[r²SCAN+SOC] HfNb2Se5Te (Cm) (remark: doubtful: it includes the strain energy of another functional's geometry): formation energy = -1.05 eV per atom
[PBEsol] Hf2RuPd (Fm-3m): formation energy = -0.67 eV per atom
[r2SCAN] hexagonal VIrMn (P6₃/mmc): formation energy = -0.14 eV per atom
[r2SCAN] FrTlIBr (P2/m): formation energy = -1.42 eV per atom
[r2SCAN] hexagonal Pd₃Al (P6₃/mmc): formation energy = -0.62 eV per atom
[rev-vdW-DF2] tetragonal Fe₇NiN₂ (I4/mmm) (remark: doubtful: it includes the strain energy of another functional's geometry): formation energy = -0.08 eV per atom
[r²SCAN+SOC] monoclinic In₂Ga₂SeS₃ (Pm): formation energy = -0.60 eV per atom
[PET-OMat-S (machine-learned potential)] orthorhombic AgInSe₂ (Pmn2₁): formation energy = -0.37 eV per atom [experiment: AgInSe2 (I-42d): formation enthalpy = -241.8 kJ/mol]
[r2SCAN] tetragonal Sc₃GaAlN₅ (I4mm): formation energy = -1.53 eV per atom
[HSE06] Pd10CdIn (C2/m): formation energy = -0.37 eV per atom
[LDA] orthorhombic Ga₂Al₂N₃P (Pmm2) (remark: doubtful: it includes the strain energy of another functional's geometry): formation energy = -0.84 eV per atom
[PBEsol] hexagonal Zr₃Ti₃Ge₂Sb (P6̄2m): formation energy = -0.75 eV per atom